First-principles data

amorphous mixed oxide of indium, gallium and zinc in the atomic proportions 2:1:1, 99 O atoms, defect-free, quenched sample 7
functional: r2SCAN meta-GGA
remark: not checked against measurements; a learned potential made the glass
standard deviation of the initial-state O 1s core-level shift across atoms: 0.32 eV
lowest initial-state O 1s core-level shift (CLS) with respect to the mean binding energy: -0.68 eV
maximum initial-state O 1s CLS (site BE minus the atoms' mean BE): 0.89 eV

otherwise clean GaAs(001)-c(4×4)β, reaction C2H5* → H* + C2H4(g) (β-hydride elimination; the group's β H atom goes to a surface As atom that is bonded to its site) at the two atoms of one dimer (As-C2H5 and bare As), the dimer is the middle one of its block, 1.28 nm² cell
functional: RPBE//r2SCAN+rVV10
remark: not checked against measurements; other bonds change too
reaction energy ΔE_r to the isolated products: 1.11 eV
reaction energy with products still adsorbed: 1.19 eV
E_des of the gaseous product: -0.08 eV

amorphous mixed oxide of indium, gallium and zinc in the atomic proportions 1:1:2, Zn atom (neighbours O at 1.87, 1.95, 2.02 and 2.11 Å; nearest metal Ga at 2.76 Å; 4.25 Å from the defect) at an O vacancy (charge +1; the missing O was bonded to 2 In and 1 Ga; nearest metals In at 2.1 Å, Ga at 2.5 Å, In at 2.6 Å, Zn at 3.1 Å and In at 4.0 Å)
functional: LAK on r2SCAN geometries
remark: a learned potential made the glass; this form is never the stable one in HSE06
integrated s spin density within the atom's PAW sphere: 0.007 electrons
on-site p spin magnetisation within the PAW radius: 0.006 electrons
d-orbital spin population in the atom's PAW sphere: 0.000 electrons

amorphous-phase Si2N2O, reaction Si-N + H2O → Si-OH + H-N of one molecule with one Si-N bond, at one 1.75 Å bond picked as typical, with the attacked Si bonded to 1 O and 3 N, and the leaving N to 3 Si at angles of 87° and 134° to the bond, in the product
functional: r2SCAN+rVV10
remark: a learned potential made the glass; other bonds change too; the attacked bond doesn't fully break
QTAIM charge of the attacked Si center: 3.14 e
Bader charge on the leaving N atom: -1.96 e
AIM charge on the oxygen atom from the reactant molecule: -1.48 e
atoms-in-molecules (AIM) net charge of the transferred hydrogen: 0.44 e